Calculated properties

formula & space group & system & method & remark & d(V–C) for the 3 closest C neighboring V or its starting site [Å] & k_stretch(V–C) for the 3 nearest C neighbouring V or its starting site [eV/Å²] & d(V–Si) for the 3 closest Si neighboring V or its starting site [Å] & k_stretch(V–Si) for the 3 nearest Si neighbouring V or its starting site [eV/Å²] & vanadium–silicon separation for the 4th to 6th nearest Si atoms in the combined coordination environment of V and its original site [Å] & V–Si stretching force constant for the 4th to 6th nearest Si among the neighbors of V and of its initial site [eV/Å²] \\
\hline
4H-SiC & P63mc & V on C's site, 4H polytype, quasi-cubic (k) C site, charge +3, V relaxed off the site, like an interstitial beside a vacancy & PBEsol & from a small supercell, whose images affect the defect strongly & 1.99 & 10.4 & 2.27 & 12.7 & 2.50 & 6.8 \\